{"compound": "SiO2 on Si(001) (model 2)", "system": "Si atom (bonded to 4 Si at 2.33 to 2.36 Å; 2.6 Å from the defect's centre; 6.5 Å into the Si from the interface) at interstitial H (charge -1; 9.1 Å into the Si from the interface) in a stack", "method": "HSE", "remark": "one small model of the interface", "ground-state intrinsic atomic orbital (IAO) charge on the silicon atom [e]": -0.01}